{"compound": "VO2", "space_group": "Pca2_1, orthorhombic", "system": "bands: r2scan, kelvin: 600", "method": "r²SCAN+DMFT on the frontier bands at 600 K, paramagnetic", "long-lived local moment along one axis from paramagnetic DMFT on the frontier bands [μ_B]": 1}
{"compound": "BiCrO4", "space_group": "I4_1/a, tetragonal", "system": "bands: r2scan, kelvin: 600", "method": "r²SCAN+DMFT on the frontier bands at 600 K, paramagnetic", "long-lived local moment along one axis from paramagnetic DMFT on the frontier bands [μ_B]": 1}
{"compound": "RbMo2Br4Cl3", "space_group": "C2, monoclinic", "system": "bands: r2scan, kelvin: 600", "method": "r²SCAN+DMFT on the frontier bands at 600 K, paramagnetic", "long-lived local moment along one axis from paramagnetic DMFT on the frontier bands [μ_B]": 2.3, "single-axis instantaneous local moment (frontier-band DMFT) [μ_B]": 2.44}